ScHf<sub>6</sub>TaGe<sub>16</sub> (Cmm2) was studied in r²SCAN, where its volumetric mass density equals 9.64 g cm⁻³, its energy above the convex hull of competing phases equals 28 meV per atom, its cohesive energy of the solid equals 5.12 eV per atom and its electronic DOS g(E<sub>F</sub>) equals 0.29 per eV per atom. Within r2SCAN+rVV10, RbSbS2 (C2/c) is found to have a volumetric mass density of 3.56 g cm⁻³ and a cohesive energy of the solid of 3.30 eV per atom. Ta2PdSe6 (Cc) was studied in r2SCAN+rVV10, where its volumetric mass density equals 7.55 g cm⁻³, its energy above the convex hull of competing phases equals 15 meV per atom, its cohesive energy of the solid equals 4.92 eV per atom and its electronic DOS g(E<sub>F</sub>) equals 0.12 per eV per atom. Gd<sub>2</sub>BiO<sub>2</sub> (I4/mmm) was studied in r2SCAN+rVV10, where its volumetric mass density equals 9.00 g cm⁻³, its energy above the convex hull of competing phases equals -104 meV per atom, its cohesive energy of the solid equals 6.28 eV per atom and its electronic DOS g(E<sub>F</sub>) equals 0.12 per eV per atom. Within r²SCAN, ScGa3N4 (Pmn21) is found to have a volumetric mass density of 5.33 g cm⁻³, an energy above the convex hull of competing phases of 112 meV per atom and a cohesive energy of the solid of 4.89 eV per atom. KCa<sub>2</sub>W<sub>2</sub>ReO<sub>12</sub> (C2/c) was studied in r²SCAN, where its volumetric mass density equals 5.71 g cm⁻³, its energy above the convex hull of competing phases equals 18 meV per atom and its cohesive energy of the solid equals 6.06 eV per atom. Within r²SCAN, RuRh3P3 (Pnma) is found to have a volumetric mass density of 8.59 g cm⁻³, an energy above the convex hull of competing phases of 45 meV per atom, a cohesive energy of the solid of 5.42 eV per atom and an electronic DOS g(E<sub>F</sub>) of 0.43 per eV per atom. Fe<sub>2</sub>MnGa (P2<sub>1</sub>/m) was studied in r²SCAN, where its volumetric mass density equals 7.73 g cm⁻³, its energy above the convex hull of competing phases equals 20 meV per atom, its cohesive energy of the solid equals 3.97 eV per atom and its electronic DOS g(E<sub>F</sub>) equals 0.42 per eV per atom. LiBiW<sub>2</sub>O<sub>8</sub> (P2/c) was studied in r²SCAN, where its volumetric mass density equals 7.74 g cm⁻³, its energy above the convex hull of competing phases equals 0 meV per atom and its cohesive energy of the solid equals 5.72 eV per atom. K<sub>5</sub>AgP<sub>2</sub> (P6<sub>3</sub>/mmc) was studied in r²SCAN, where its volumetric mass density equals 2.32 g cm⁻³, its energy above the convex hull of competing phases equals -3 meV per atom and its cohesive energy of the solid equals 2.14 eV per atom. Within r²SCAN, RbGaH<sub>3</sub> (P2<sub>1</sub>/c) is found to have a volumetric mass density of 2.81 g cm⁻³, an energy above the convex hull of competing phases of 12 meV per atom and a cohesive energy of the solid of 2.39 eV per atom. Zr<sub>5</sub>CuCd<sub>4</sub> (P4/n) was studied in r²SCAN, where its volumetric mass density equals 7.66 g cm⁻³, its energy above the convex hull of competing phases equals 62 meV per atom, its cohesive energy of the solid equals 3.76 eV per atom and its electronic DOS g(E<sub>F</sub>) equals 0.69 per eV per atom.